Simulation summary

| crystal | space group | case | method | remark | substitution energy [eV] |
|---|---|---|---|---|---|
| BaMg$_{2}$SbBi | P3m1, trigonal | Sn at the Sb position, 1 out of 9 | vdW-DF-cx | doubtful: it includes the strain energy of another functional's geometry | 1.39 |
| Ta$_{3}$Ru$_{4}$Al | P4/mmm, tetragonal | Si at the Al position, 1 out of 4 | MACE-MPA-0 (machine-learned potential) | - | 0.51 |